Relaxed structures from a DFT study of a neutral Se atom on Ge's site in H-covered Ge(001)-2×1

They can include metastable forms and reference structures, such as a clean host or a free molecule. Learned potentials proposed many of the starting structures, and made any amorphous part.

A slab (Ge111H24Se), relaxed in r2SCAN+rVV10 with the first 32 atoms held:
136
Lattice="11.3144 0 0 0 11.3144 0 0 0 32.5" pbc="T T F"
H 3.415 0.586 6
H 9.072 0.586 6
H 5.071 2.242 6
H 10.728 2.242 6
H 0.586 3.415 6
H 6.244 3.415 6
H 2.242 5.071 6
H 7.899 5.071 6
H 3.415 6.244 6
H 9.072 6.244 6
H 5.071 7.899 6
H 10.728 7.899 6
H 0.586 9.072 6
H 6.244 9.072 6
H 2.242 10.728 6
H 7.899 10.728 6
Ge 4.243 1.414 7
Ge 9.9 1.414 7
Ge 1.414 4.243 7
Ge 7.072 4.243 7
Ge 4.243 7.072 7
Ge 9.9 7.072 7
Ge 1.414 9.9 7
Ge 7.072 9.9 7
Ge 0 0 8.414
Ge 5.657 0 8.414
Ge 2.829 2.829 8.414
Ge 8.486 2.829 8.414
Ge 0 5.657 8.414
Ge 5.657 5.657 8.414
Ge 2.829 8.486 8.414
Ge 8.486 8.486 8.414
Ge 1.414 1.414 9.819
Ge 7.072 1.414 9.825
Ge 4.243 4.243 9.818
Ge 9.9 4.243 9.82
Ge 1.414 7.072 9.825
Ge 7.071 7.072 9.819
Ge 4.243 9.9 9.82
Ge 9.9 9.9 9.822
Ge 2.827 0 11.229
Ge 0 2.827 11.229
Ge 5.654 2.832 11.233
Ge 2.832 5.654 11.233
Ge 8.486 5.658 11.229
Ge 5.658 8.486 11.229
Ge 11.313 8.488 11.238
Ge 8.488 11.312 11.238
Ge 4.238 1.414 12.642
Ge 9.905 1.417 12.647
Ge 1.414 4.238 12.642
Ge 7.072 4.248 12.642
Ge 4.248 7.072 12.642
Ge 9.895 7.069 12.647
Ge 1.417 9.905 12.647
Ge 7.069 9.895 12.647
Ge 0.008 0.007 14.066
Ge 2.818 2.818 14.062
Ge 8.489 2.836 14.052
Ge 5.668 5.668 14.062
Ge 11.311 5.65 14.052
Ge 2.836 8.489 14.052
Ge 8.479 8.479 14.066
Ge 5.65 11.311 14.052
Ge 7.077 1.409 15.449
Ge 4.243 4.243 15.448
Ge 1.409 7.077 15.449
Ge 1.413 1.413 15.508
Ge 9.9 4.243 15.478
Ge 7.073 7.073 15.508
Ge 4.243 9.9 15.478
Ge 9.9 9.9 15.461
Ge 5.66 2.826 16.846
Ge 2.826 5.66 16.846
Ge 8.486 0 16.87
Ge 11.296 2.827 16.917
Ge 8.505 5.659 16.917
Ge 0 8.487 16.87
Ge 5.659 8.504 16.917
Ge 2.827 11.296 16.917
Ge 4.283 1.409 18.279
Ge 9.877 1.387 18.323
Ge 7.077 4.203 18.279
Ge 1.409 4.283 18.279
Ge 4.203 7.077 18.279
Ge 9.924 7.099 18.323
Ge 1.387 9.877 18.323
Ge 7.099 9.924 18.323
Ge 2.785 2.785 19.606
Ge 5.701 5.7 19.606
Ge 5.692 0.034 19.741
Ge 8.452 2.794 19.741
Ge 0.034 5.692 19.741
Ge 2.794 8.452 19.741
Ge 8.519 8.519 19.748
Ge 11.281 11.281 19.748
Ge 1.417 1.417 21.065
Ge 9.9 4.243 21.051
Ge 7.069 7.069 21.065
Ge 4.243 9.9 21.051
Se 4.243 4.243 21.235
Ge 7.071 1.415 21.263
Ge 1.415 7.071 21.263
Ge 9.9 9.9 21.27
Ge 2.843 0.002 22.434
Ge 0.002 2.843 22.434
Ge 8.484 5.643 22.434
Ge 5.642 8.484 22.434
Ge 8.482 0.004 22.721
Ge 0.004 8.482 22.721
Ge 5.725 2.761 22.836
Ge 2.761 5.726 22.837
Ge 4.152 1.307 24.043
Ge 9.983 1.51 23.998
Ge 1.306 4.152 24.043
Ge 7.179 4.334 24.043
Ge 9.817 6.976 23.998
Ge 4.334 7.18 24.043
Ge 6.976 9.818 23.998
Ge 1.51 9.983 23.998
Ge 0.525 0.525 25.253
Ge 2.285 2.285 25.285
Ge 9.031 3.356 25.302
Ge 10.769 5.13 25.302
Ge 6.201 6.202 25.285
Ge 7.961 7.962 25.253
Ge 3.356 9.032 25.303
Ge 5.13 10.77 25.302
H 0.139 0.139 26.691
H 2.657 2.657 26.73
H 8.64 2.933 26.73
H 11.159 5.552 26.73
H 5.829 5.829 26.73
H 8.347 8.348 26.691
H 2.934 8.641 26.73
H 5.553 11.161 26.729

A slab (Ge111H24Se), relaxed in r2SCAN+rVV10 with the first 32 atoms held:
136
Lattice="11.3144 0 0 0 11.3144 0 0 0 32.5" pbc="T T F"
H 3.415 0.586 6
H 9.072 0.586 6
H 5.071 2.242 6
H 10.728 2.242 6
H 0.586 3.415 6
H 6.244 3.415 6
H 2.242 5.071 6
H 7.899 5.071 6
H 3.415 6.244 6
H 9.072 6.244 6
H 5.071 7.899 6
H 10.728 7.899 6
H 0.586 9.072 6
H 6.244 9.072 6
H 2.242 10.728 6
H 7.899 10.728 6
Ge 4.243 1.414 7
Ge 9.9 1.414 7
Ge 1.414 4.243 7
Ge 7.072 4.243 7
Ge 4.243 7.072 7
Ge 9.9 7.072 7
Ge 1.414 9.9 7
Ge 7.072 9.9 7
Ge 0 0 8.414
Ge 5.657 0 8.414
Ge 2.829 2.829 8.414
Ge 8.486 2.829 8.414
Ge 0 5.657 8.414
Ge 5.657 5.657 8.414
Ge 2.829 8.486 8.414
Ge 8.486 8.486 8.414
Ge 1.415 1.414 9.819
Ge 7.072 1.414 9.826
Ge 4.242 4.244 9.818
Ge 9.901 4.242 9.82
Ge 1.415 7.071 9.825
Ge 7.072 7.071 9.819
Ge 4.243 9.9 9.82
Ge 9.9 9.9 9.822
Ge 2.828 0 11.228
Ge 0.001 2.827 11.229
Ge 5.653 2.833 11.232
Ge 2.832 5.654 11.235
Ge 8.486 5.658 11.228
Ge 5.659 8.485 11.229
Ge 11.313 8.487 11.237
Ge 8.488 11.312 11.238
Ge 4.239 1.414 12.641
Ge 9.906 1.416 12.647
Ge 1.413 4.237 12.643
Ge 7.072 4.247 12.641
Ge 4.248 7.072 12.643
Ge 9.896 7.068 12.646
Ge 1.417 9.905 12.646
Ge 7.07 9.894 12.647
Ge 0.009 0.006 14.066
Ge 2.819 2.817 14.062
Ge 8.488 2.834 14.05
Ge 11.31 5.649 14.052
Ge 5.669 5.667 14.062
Ge 2.837 8.49 14.052
Ge 8.48 8.477 14.066
Ge 5.652 11.312 14.05
Ge 7.08 1.406 15.45
Ge 4.246 4.24 15.447
Ge 1.412 7.074 15.447
Ge 1.415 1.411 15.509
Ge 9.897 4.241 15.477
Ge 7.075 7.071 15.508
Ge 4.245 9.903 15.477
Ge 9.903 9.898 15.461
Ge 5.663 2.822 16.846
Ge 2.828 5.658 16.844
Ge 11.292 2.824 16.914
Ge 8.503 5.655 16.92
Ge 0.003 8.482 16.868
Ge 5.662 8.508 16.913
Ge 2.831 11.297 16.921
Ge 8.49 11.31 16.872
Ge 4.285 1.411 18.283
Ge 9.877 1.385 18.326
Ge 7.075 4.2 18.283
Ge 1.405 4.281 18.271
Ge 4.205 7.08 18.271
Ge 9.926 7.096 18.321
Ge 1.389 9.874 18.321
Ge 7.101 9.922 18.326
Ge 2.779 2.79 19.603
Ge 5.696 5.705 19.601
Ge 5.697 0.035 19.745
Ge 8.451 2.788 19.746
Ge 0.033 5.685 19.737
Ge 2.8 8.452 19.736
Ge 8.524 8.515 19.747
Ge 11.284 11.275 19.748
Ge 1.428 1.403 21.061
Ge 9.908 4.232 21.052
Ge 7.082 7.056 21.06
Ge 4.253 9.892 21.051
Se 4.254 4.23 21.229
Ge 1.424 7.061 21.249
Ge 7.076 1.409 21.278
Ge 9.908 9.892 21.271
Ge 0.011 2.824 22.428
Ge 8.492 5.627 22.438
Ge 5.661 8.474 22.426
Ge 2.858 11.308 22.438
Ge 0.015 8.47 22.714
Ge 8.49 11.309 22.726
Ge 2.779 5.706 22.806
Ge 5.736 2.75 22.864
Ge 9.998 1.497 24.001
Ge 1.334 4.127 24.023
Ge 9.835 6.964 23.993
Ge 4.358 7.151 24.022
Ge 6.989 9.801 24
Ge 1.522 9.965 23.993
Ge 4.176 1.278 24.061
Ge 7.208 4.309 24.061
Ge 0.54 0.506 25.252
Ge 2.303 2.265 25.285
Ge 9.076 3.353 25.313
Ge 10.814 5.126 25.289
Ge 6.22 6.183 25.284
Ge 7.978 7.945 25.252
Ge 3.36 8.985 25.288
Ge 5.132 10.724 25.312
H 0.15 0.121 26.69
H 2.659 2.655 26.729
H 8.703 2.936 26.747
H 11.222 5.557 26.709
H 5.829 5.827 26.729
H 8.363 8.336 26.689
H 2.929 8.578 26.709
H 5.55 11.097 26.746

A slab (Ge111H24Se), relaxed in r2SCAN+rVV10 with the first 32 atoms held:
136
Lattice="11.3144 0 0 0 11.3144 0 0 0 32.5" pbc="T T F"
H 3.415 0.586 6
H 9.072 0.586 6
H 5.071 2.242 6
H 10.728 2.242 6
H 0.586 3.415 6
H 6.244 3.415 6
H 2.242 5.071 6
H 7.899 5.071 6
H 3.415 6.244 6
H 9.072 6.244 6
H 5.071 7.899 6
H 10.728 7.899 6
H 0.586 9.072 6
H 6.244 9.072 6
H 2.242 10.728 6
H 7.899 10.728 6
Ge 4.243 1.414 7
Ge 9.9 1.414 7
Ge 1.414 4.243 7
Ge 7.072 4.243 7
Ge 4.243 7.072 7
Ge 9.9 7.072 7
Ge 1.414 9.9 7
Ge 7.072 9.9 7
Ge 0 0 8.414
Ge 5.657 0 8.414
Ge 2.829 2.829 8.414
Ge 8.486 2.829 8.414
Ge 0 5.657 8.414
Ge 5.657 5.657 8.414
Ge 2.829 8.486 8.414
Ge 8.486 8.486 8.414
Ge 1.414 1.414 9.817
Ge 7.071 1.414 9.825
Ge 4.242 4.243 9.826
Ge 9.901 4.242 9.818
Ge 1.414 7.072 9.825
Ge 7.071 7.072 9.814
Ge 4.242 9.901 9.818
Ge 9.9 9.901 9.826
Ge 2.827 0.001 11.227
Ge 8.486 0.002 11.24
Ge 0.001 2.828 11.226
Ge 5.656 2.827 11.241
Ge 2.827 5.657 11.24
Ge 8.484 5.659 11.222
Ge 0.001 8.487 11.241
Ge 5.658 8.485 11.221
Ge 4.237 1.407 12.648
Ge 9.905 1.422 12.648
Ge 1.407 4.238 12.648
Ge 7.079 4.249 12.642
Ge 4.249 7.079 12.642
Ge 9.894 7.064 12.642
Ge 1.421 9.906 12.648
Ge 7.064 9.894 12.642
Ge 0.007 0.008 14.061
Ge 2.821 2.822 14.061
Ge 8.493 2.841 14.06
Ge 11.302 5.65 14.06
Ge 5.664 5.664 14.054
Ge 2.841 8.494 14.06
Ge 8.479 8.479 14.054
Ge 5.649 11.303 14.06
Ge 7.071 1.414 15.444
Ge 1.414 7.072 15.443
Ge 1.414 1.415 15.499
Ge 4.245 4.246 15.45
Ge 9.898 4.245 15.503
Ge 7.071 7.072 15.489
Ge 4.244 9.899 15.503
Ge 9.897 9.898 15.45
Ge 8.485 -0.001 16.85
Ge 5.657 2.83 16.849
Ge 2.829 5.658 16.85
Ge -0.001 8.487 16.849
Ge 2.828 0.001 16.927
Ge -0.001 2.83 16.926
Ge 8.477 5.666 16.925
Ge 5.665 8.478 16.926
Ge 4.266 1.449 18.302
Ge 9.876 1.381 18.301
Ge 7.048 4.21 18.303
Ge 1.448 4.267 18.301
Ge 4.21 7.05 18.305
Ge 9.934 7.095 18.303
Ge 1.379 9.877 18.302
Ge 7.093 9.933 18.305
Ge 5.693 0.049 19.714
Ge 8.447 2.78 19.713
Ge 2.854 2.856 19.722
Ge 5.506 5.505 19.677
Ge 0.048 5.696 19.713
Ge 2.779 8.45 19.714
Ge 8.638 8.637 19.677
Ge 11.287 11.289 19.722
Ge 1.412 1.417 21.032
Ge 9.93 4.213 20.997
Se 7.069 7.074 21.034
Ge 4.209 9.934 21
Ge 7.069 1.416 21.239
Ge 1.413 7.074 21.239
Ge 4.203 4.207 21.275
Ge 9.936 9.94 21.275
Ge 2.82 0.009 22.408
Ge 0.003 2.825 22.407
Ge 8.574 5.569 22.439
Ge 5.562 8.581 22.447
Ge 8.482 0.021 22.707
Ge 5.655 2.812 22.706
Ge 2.808 5.661 22.707
Ge 0.017 8.488 22.706
Ge 4.153 1.32 23.987
Ge 9.984 1.514 23.986
Ge 1.314 4.159 23.986
Ge 7.15 4.317 23.982
Ge 9.826 6.994 23.982
Ge 4.309 7.156 23.988
Ge 6.987 9.834 23.988
Ge 1.509 9.99 23.987
Ge 0.53 0.537 25.241
Ge 2.292 2.298 25.241
Ge 6.191 6.195 25.22
Ge 7.948 7.952 25.22
Ge 9.015 3.367 25.26
Ge 10.776 5.128 25.26
Ge 3.359 9.023 25.266
Ge 5.12 10.784 25.266
H 0.148 0.154 26.682
H 2.674 2.681 26.682
H 8.623 2.978 26.698
H 11.165 5.52 26.698
H 5.812 5.81 26.659
H 8.333 8.332 26.659
H 2.966 8.635 26.704
H 5.508 11.177 26.704

A slab (Ge111H24Se), relaxed in r2SCAN+rVV10 with the first 32 atoms held:
136
Lattice="11.3144 0 0 0 11.3144 0 0 0 32.5" pbc="T T F"
H 3.415 0.586 6
H 9.072 0.586 6
H 5.071 2.242 6
H 10.728 2.242 6
H 0.586 3.415 6
H 6.244 3.415 6
H 2.242 5.071 6
H 7.899 5.071 6
H 3.415 6.244 6
H 9.072 6.244 6
H 5.071 7.899 6
H 10.728 7.899 6
H 0.586 9.072 6
H 6.244 9.072 6
H 2.242 10.728 6
H 7.899 10.728 6
Ge 4.243 1.414 7
Ge 9.9 1.414 7
Ge 1.414 4.243 7
Ge 7.072 4.243 7
Ge 4.243 7.072 7
Ge 9.9 7.072 7
Ge 1.414 9.9 7
Ge 7.072 9.9 7
Ge 0 0 8.414
Ge 5.657 0 8.414
Ge 2.829 2.829 8.414
Ge 8.486 2.829 8.414
Ge 0 5.657 8.414
Ge 5.657 5.657 8.414
Ge 2.829 8.486 8.414
Ge 8.486 8.486 8.414
Ge 1.413 1.413 9.82
Ge 7.071 1.417 9.823
Ge 4.246 4.243 9.822
Ge 9.9 4.241 9.819
Ge 1.415 7.071 9.826
Ge 7.069 7.072 9.819
Ge 4.241 9.9 9.82
Ge 9.9 9.901 9.825
Ge 8.485 0.006 11.233
Ge 0 2.828 11.228
Ge 5.652 2.823 11.241
Ge 2.835 5.656 11.233
Ge 8.483 5.656 11.226
Ge 5.655 8.486 11.228
Ge 11.311 8.483 11.241
Ge 2.825 11.312 11.232
Ge 9.904 1.417 12.65
Ge 1.42 4.237 12.633
Ge 7.072 4.245 12.644
Ge 9.89 7.062 12.648
Ge 7.064 9.905 12.634
Ge 4.234 1.406 12.655
Ge 4.244 7.077 12.65
Ge 1.414 9.901 12.653
Ge 0.002 5.644 14.043
Ge 8.471 8.486 14.045
Ge 0.002 0.003 14.07
Ge 2.814 2.815 14.065
Ge 8.489 2.837 14.06
Ge 5.665 5.662 14.061
Ge 2.83 8.489 14.071
Ge 5.643 11.299 14.064
Ge 1.411 1.407 15.509
Ge 7.079 1.399 15.452
Ge 9.92 4.236 15.477
Ge 4.228 4.252 15.454
Ge 1.399 7.066 15.456
Ge 7.064 7.089 15.481
Ge 4.234 9.897 15.51
Ge 9.892 9.887 15.455
Ge 5.564 2.734 16.813
Ge 8.568 5.734 16.835
Ge 11.301 2.817 16.932
Ge 2.8 5.645 16.866
Ge 5.643 8.472 16.934
Ge 11.308 8.482 16.866
Ge 2.814 11.302 16.941
Ge 8.47 11.288 16.865
Ge 9.869 1.352 18.305
Se 7.023 4.2 18.34
Ge 1.417 4.253 18.319
Ge 4.175 7.046 18.31
Ge 9.929 7.104 18.325
Ge 1.372 9.865 18.324
Ge 7.077 9.907 18.319
Ge 4.237 1.413 18.351
Ge 5.668 -0.001 19.745
Ge 2.822 2.845 19.746
Ge 0.011 5.67 19.738
Ge 2.758 8.429 19.743
Ge 8.491 8.5 19.738
Ge 11.25 11.251 19.743
Ge 8.503 2.655 19.829
Ge 5.472 5.679 19.836
Ge 1.374 1.392 21.057
Ge 9.878 4.226 21.062
Ge 7.044 7.057 21.064
Ge 4.212 9.868 21.057
Ge 7.03 1.358 21.288
Ge 4.174 4.21 21.294
Ge 1.386 7.044 21.264
Ge 9.863 9.878 21.263
Ge 11.287 2.81 22.44
Ge 8.442 5.623 22.428
Ge 5.63 8.468 22.441
Ge 2.792 11.287 22.42
Ge 5.618 2.798 22.724
Ge 2.777 5.632 22.748
Ge 11.275 8.454 22.715
Ge 8.451 11.274 22.743
Ge 4.115 1.297 23.997
Ge 9.952 1.476 23.996
Ge 1.285 4.133 24.034
Ge 7.114 4.295 24
Ge 9.772 6.952 23.996
Ge 4.295 7.134 23.998
Ge 6.952 9.784 24.032
Ge 1.462 9.957 23.989
Ge 0.497 0.501 25.254
Ge 2.259 2.26 25.27
Ge 8.97 3.325 25.264
Ge 10.722 5.092 25.275
Ge 6.146 6.153 25.263
Ge 7.913 7.907 25.272
Ge 3.321 8.994 25.256
Ge 5.079 10.756 25.27
H 0.109 0.11 26.691
H 2.65 2.617 26.714
H 8.576 2.932 26.698
H 11.081 5.486 26.717
H 5.758 5.76 26.699
H 8.307 8.267 26.714
H 2.929 8.606 26.693
H 5.436 11.147 26.715

A slab (Ge111H24Se), relaxed in r2SCAN+rVV10 with the first 32 atoms held:
136
Lattice="11.3144 0 0 0 11.3144 0 0 0 32.5" pbc="T T F"
H 3.415 0.586 6
H 9.072 0.586 6
H 5.071 2.242 6
H 10.728 2.242 6
H 0.586 3.415 6
H 6.244 3.415 6
H 2.242 5.071 6
H 7.899 5.071 6
H 3.415 6.244 6
H 9.072 6.244 6
H 5.071 7.899 6
H 10.728 7.899 6
H 0.586 9.072 6
H 6.244 9.072 6
H 2.242 10.728 6
H 7.899 10.728 6
Ge 4.243 1.414 7
Ge 9.9 1.414 7
Ge 1.414 4.243 7
Ge 7.072 4.243 7
Ge 4.243 7.072 7
Ge 9.9 7.072 7
Ge 1.414 9.9 7
Ge 7.072 9.9 7
Ge 0 0 8.414
Ge 5.657 0 8.414
Ge 2.829 2.829 8.414
Ge 8.486 2.829 8.414
Ge 0 5.657 8.414
Ge 5.657 5.657 8.414
Ge 2.829 8.486 8.414
Ge 8.486 8.486 8.414
Ge 1.415 1.416 9.824
Ge 7.077 1.405 9.822
Ge 4.245 4.245 9.825
Ge 9.904 4.241 9.819
Ge 1.405 7.077 9.822
Ge 7.071 7.07 9.821
Ge 4.241 9.904 9.818
Ge 9.9 9.9 9.831
Ge 5.649 2.808 11.227
Ge 11.312 2.829 11.235
Ge 2.807 5.648 11.227
Ge 8.5 5.668 11.227
Ge 5.669 8.5 11.227
Ge 2.828 11.312 11.235
Ge 8.491 0.003 11.252
Ge 0.004 8.49 11.252
Ge 7.162 4.147 12.579
Ge 4.148 7.162 12.579
Ge 4.242 1.402 12.658
Ge 9.915 1.418 12.66
Ge 1.402 4.242 12.658
Ge 9.901 7.071 12.666
Ge 1.418 9.915 12.661
Ge 7.072 9.901 12.666
Ge 0.023 0.022 14.08
Ge 5.659 0 14.08
Ge 2.814 2.813 14.062
Ge 8.522 2.828 14.094
Ge 0 5.658 14.081
Se 5.677 5.676 14.076
Ge 2.828 8.522 14.093
Ge 8.506 8.506 14.083
Ge 1.424 1.423 15.528
Ge 7.084 1.416 15.474
Ge 4.171 4.17 15.543
Ge 9.916 4.257 15.527
Ge 1.416 7.085 15.474
Ge 4.257 9.916 15.527
Ge 9.922 9.922 15.477
Ge 7.181 7.18 15.635
Ge 8.504 0.013 16.885
Ge 5.691 2.833 16.894
Ge 2.834 5.691 16.894
Ge 0.013 8.504 16.885
Ge 2.846 0.019 16.955
Ge 0.02 2.845 16.955
Ge 8.528 5.666 16.985
Ge 5.667 8.527 16.985
Ge 9.89 1.407 18.335
Ge 4.288 1.455 18.341
Ge 7.063 4.237 18.347
Ge 1.456 4.287 18.341
Ge 4.238 7.063 18.347
Ge 1.407 9.89 18.335
Ge 9.961 7.116 18.353
Ge 7.117 9.96 18.353
Ge 2.885 2.885 19.75
Ge 11.298 11.298 19.75
Ge 5.717 0.067 19.772
Ge 8.473 2.812 19.759
Ge 5.64 5.64 19.762
Ge 0.068 5.716 19.773
Ge 2.813 8.473 19.759
Ge 8.541 8.541 19.751
Ge 1.435 1.434 21.059
Ge 9.922 4.265 21.066
Ge 7.093 7.093 21.063
Ge 4.265 9.921 21.066
Ge 7.093 1.445 21.284
Ge 4.261 4.26 21.275
Ge 1.445 7.092 21.284
Ge 9.921 9.92 21.27
Ge 2.849 0.022 22.432
Ge 0.022 2.848 22.432
Ge 8.505 5.678 22.436
Ge 5.679 8.505 22.436
Ge 8.51 0.024 22.729
Ge 5.68 2.857 22.739
Ge 2.858 5.679 22.739
Ge 0.024 8.51 22.729
Ge 4.176 1.35 24.003
Ge 10.012 1.522 24.005
Ge 1.351 4.176 24.003
Ge 7.179 4.359 24.014
Ge 9.837 7.009 24
Ge 4.36 7.178 24.014
Ge 7.009 9.836 24.001
Ge 1.522 10.012 24.005
Ge 0.557 0.557 25.269
Ge 2.317 2.316 25.267
Ge 9.043 3.385 25.263
Ge 10.804 5.146 25.26
Ge 6.224 6.224 25.279
Ge 7.982 7.982 25.266
Ge 3.385 9.043 25.263
Ge 5.147 10.804 25.26
H 0.174 0.173 26.708
H 2.702 2.702 26.705
H 8.667 3.001 26.704
H 11.188 5.53 26.7
H 5.84 5.84 26.718
H 8.373 8.372 26.702
H 3.002 8.666 26.704
H 5.53 11.188 26.7

A slab (Ge111H23Se, net moment 1 μB), relaxed in r2SCAN+rVV10 with the first 32 atoms held:
135
Lattice="11.3144 0 0 0 11.3144 0 0 0 32.5" pbc="T T F"
H 3.415 0.586 6
H 9.072 0.586 6
H 5.071 2.242 6
H 10.728 2.242 6
H 0.586 3.415 6
H 6.244 3.415 6
H 2.242 5.071 6
H 7.899 5.071 6
H 3.415 6.244 6
H 9.072 6.244 6
H 5.071 7.899 6
H 10.728 7.899 6
H 0.586 9.072 6
H 6.244 9.072 6
H 2.242 10.728 6
H 7.899 10.728 6
Ge 4.243 1.414 7
Ge 9.9 1.414 7
Ge 1.414 4.243 7
Ge 7.072 4.243 7
Ge 4.243 7.072 7
Ge 9.9 7.072 7
Ge 1.414 9.9 7
Ge 7.072 9.9 7
Ge 0 0 8.414
Ge 5.657 0 8.414
Ge 2.829 2.829 8.414
Ge 8.486 2.829 8.414
Ge 0 5.657 8.414
Ge 5.657 5.657 8.414
Ge 2.829 8.486 8.414
Ge 8.486 8.486 8.414
Ge 1.414 1.414 9.819
Ge 7.071 1.414 9.824
Ge 4.243 4.243 9.824
Ge 9.9 4.243 9.818
Ge 1.414 7.071 9.824
Ge 7.072 7.072 9.818
Ge 4.243 9.901 9.818
Ge 9.9 9.9 9.825
Ge 2.829 0 11.227
Ge 8.486 0 11.238
Ge 0 2.829 11.227
Ge 5.657 2.828 11.238
Ge 2.828 5.657 11.238
Ge 8.486 5.658 11.226
Ge 0 8.486 11.238
Ge 5.657 8.487 11.226
Ge 4.238 1.41 12.646
Ge 9.905 1.419 12.644
Ge 1.41 4.238 12.645
Ge 7.077 4.248 12.643
Ge 4.247 7.077 12.643
Ge 9.896 7.067 12.645
Ge 1.419 9.905 12.644
Ge 7.067 9.896 12.645
Ge 0.008 0.009 14.057
Ge 2.821 2.821 14.06
Ge 8.493 2.838 14.057
Ge 5.666 5.666 14.054
Ge 11.307 5.65 14.059
Ge 2.837 8.494 14.057
Ge 8.479 8.479 14.059
Ge 5.65 11.308 14.059
Ge 7.072 1.416 15.448
Ge 4.245 4.245 15.445
Ge 1.416 7.072 15.448
Ge 9.901 9.901 15.447
Ge 1.413 1.414 15.496
Ge 9.9 4.243 15.496
Ge 7.071 7.071 15.495
Ge 4.243 9.9 15.496
Ge 2.829 0 16.92
Ge 8.487 0.002 16.852
Ge -0.001 2.829 16.92
Ge 5.657 2.831 16.852
Ge 2.831 5.657 16.852
Ge 8.487 5.659 16.92
Ge 0.001 8.487 16.852
Ge 5.659 8.488 16.92
Ge 4.267 1.441 18.297
Ge 9.876 1.389 18.302
Ge 7.049 4.218 18.3
Ge 1.441 4.267 18.297
Ge 4.218 7.049 18.3
Ge 9.93 7.097 18.299
Ge 1.389 9.876 18.302
Ge 7.097 9.93 18.299
Ge 5.696 0.046 19.714
Ge 8.452 2.796 19.717
Ge 2.857 2.858 19.713
Ge 5.622 5.622 19.712
Ge 0.046 5.696 19.714
Ge 2.795 8.453 19.717
Ge 8.529 8.529 19.706
Ge 11.284 11.284 19.72
Ge 1.415 1.415 21.039
Ge 9.916 4.236 21.018
Ge 7.078 7.078 21.009
Ge 4.236 9.916 21.018
Ge 7.074 1.425 21.241
Ge 4.238 4.238 21.219
Ge 1.425 7.074 21.24
Ge 9.903 9.903 21.231
Ge 2.828 -0.001 22.412
Ge -0.001 2.828 22.412
Ge 8.506 5.674 22.371
Ge 5.674 8.506 22.372
Ge 8.497 0.011 22.689
Ge 5.628 2.828 22.696
Ge 2.828 5.628 22.696
Ge 0.011 8.498 22.689
Ge 7.198 4.33 23.926
Ge 4.33 7.197 23.926
Ge 4.144 1.328 23.99
Ge 9.984 1.507 23.986
Ge 1.328 4.144 23.99
Ge 9.843 6.958 23.956
Ge 6.957 9.842 23.956
Ge 1.507 9.984 23.986
Ge 0.534 0.534 25.249
Ge 7.984 7.983 25.171
Ge 2.291 2.291 25.261
Ge 9.026 3.38 25.256
Ge 10.793 5.12 25.259
Se 6.208 6.207 25.323
Ge 3.379 9.026 25.256
Ge 5.12 10.793 25.259
H 0.149 0.149 26.69
H 2.685 2.685 26.695
H 8.608 3.003 26.687
H 11.169 5.542 26.689
H 8.222 8.222 26.674
H 3.003 8.609 26.687
H 5.542 11.169 26.689
